First-principles data

* diamond cubic Si in Fd-3m, Sn on Si's site next to interstitial C, charge +1, spin 1/2, about Cs symmetry, nucleus: Si with 1 C at 1.82 Å and 3 Si at 2.34 to 2.40 Å, 1.82 Å from the atom with the most spin: DD-PBE0 on HSE06 geometries (remark: sensitive to the k-mesh) N↑ − N↓ in the atom's Voronoi cell 0.022 electrons